Computed values

| compound | case | functional | SiH kinetic energy perpendicular to the surface at 6.55 fs [eV] | SiH kinetic energy perpendicular to the surface at 13.41 fs [eV] | SiH kinetic energy perpendicular to the surface at 21.27 fs [eV] | SiH kinetic energy perpendicular to the surface at 29.22 fs [eV] | SiH kinetic energy perpendicular to the surface at 42.22 fs [eV] | SiH kinetic energy perpendicular to the surface at 55.64 fs [eV] |
|---|---|---|---|---|---|---|---|---|
| H-terminated Si(110) (one H per surface Si atom) | recoil ejection of SiH from the surface, individual trajectory after a 10.53 eV surface-normal kick toward the vacuum on SiH as a whole, linked to the slab by 3 Si–Si bonds, its Si located 1.22 Å below the uppermost atom, 1.25 nm² cell at 0 K | r2SCAN molecular dynamics | 9.54 | 7.55 | 5.39 | 3.78 | 2.10 | 1.27 |